crystal  space group  system  theory  remark  substitution energy [eV]
Cs2RbTiF6  I4/m  O substituting for F (6-fold site), 1 in 18  PBEsol  -  0.0
Ti5HfN6  P4/mmm  N-site O (O_N) (site 3 of 4), 1 in 24  HSE06  doubtful: it includes the strain energy of another functional's geometry  -1.7
Ti5Te4  I4/m  Ti-site Pt (Pt_Ti) (12-fold site), 1 in 15  SevenNet-0 (machine-learned potential)  doubtful  -0.7
Ti3Zr3SiAs2  P31m  As-site P (P_As), 1 in 6  r2SCAN+D3(BJ)  -  -0.4
AlMn  Pm-3m  Al-site Re (Re_Al), 1 in 16  r2SCAN  -  0.6
V4ZrHf  F-43m  Hf-site Ta (Ta_Hf), 1 in 4  PET-OMat-S (machine-learned potential)  -  -0.3
WNb3Si2C6  P3m1  Nb-site Mo (Mo_Nb) (site 1 of 3), 1 in 9  SOGGA  doubtful: it includes the strain energy of another functional's geometry  0.7
BiLaO2Te  I4mm  Bi-site Pb (Pb_Bi), 1 in 5  r2SCAN  -  0.0
Au6La5Sr  C2/m  Au-site Ag (Ag_Au) (next to 6 Au, 6 La and 2 Sr), 1 in 18  PBEsol  -  1.0
Ga2S2Te  I4_1md  Te-site Se (Se_Te), 1 in 6  HSE06  doubtful: it includes the strain energy of another functional's geometry  -0.4
NbSe2Br2  C2/m  Se-site Te (Te_Se) (site 1 of 2), 1 in 20  vdW-DF-cx  doubtful: it includes the strain energy of another functional's geometry  0.5
Ag3PSe4  Pmn2_1  P-site Sn (Sn_P), 1 in 4  PBEsol  -  -0.3
K2NiF4-type Ca2SiO4  -  Ca-site Pd (Pd_Ca), 1 in 10  r2SCAN  -  7.5
fergusonite LuNbO4  C2/c  In substituting for Nb, 1 in 4  r2SCAN  doubtful: it includes the strain energy of another functional's geometry  8.8
beta-Al2TiO5  Cmcm  Ru substituting for Ti, 1 in 6  r2SCAN+D3(BJ)  -  7.8
BeRbI3  C2/m  I-site Te (Te_I) (3-fold site), 1 in 18  PET-OMat-S (machine-learned potential)  -  1.6
AlSc5N6  P-3m1  Sc-site Y (Y_Sc) (site 3 of 3), 1 in 20  HSE06  doubtful: it includes the strain energy of another functional's geometry  1.3
SnInAu  F-43m  In-site Hg (Hg_In), 1 in 8  PBEsol  -  0.2
Ga5HfMg2  C2/m  Ga-site Si (Si_Ga) (next to 8 Ga and 4 Hf), 1 in 20  PET-OMAD-S (machine-learned potential)  -  0.1
Bi2Sb2S3Se3  -  Sb-site Si (Si_Sb) (6-fold site) in a sheet, 1 in 12  PBEsol  -  -0.3
Ca8As5Se  I-4  As-site Si (Si_As) (site 1 of 2), 1 in 10  r2SCAN  -  2.7
Al9NbTi2  C2/m  Al-site Ge (Ge_Al) (site 2 of 5), 1 in 27  r2SCAN  -  0.1
SnMg2SiP4  I-4  Sn-site Ge (Ge_Sn), 1 in 8  PBEsol  -  0.0
Al2PtCo2IrMn2  P-4m2  Ir-site Ru (Ru_Ir), 1 in 4  LDA  doubtful: it includes the strain energy of another functional's geometry  0.6